Simulation summary

r2SCAN+rVV10 run on Cu (111), bare, bis(ethylcyclopentadienyl)ruthenium adsorbed on a full inhibitor layer of pyrrole (bound by pyrrole → C4H4N* + ½ H2; 4.0 per nm²), less one molecule per cell,, A = 1.48 nm² per cell finished: shortest distance from the molecule's H to the surface's Cu = 2.59 Å, height of the precursor's Ru above the undisturbed layer's top heavy atom = 0.9 Å, net Bader charge of the adsorbed molecule = 0.02 e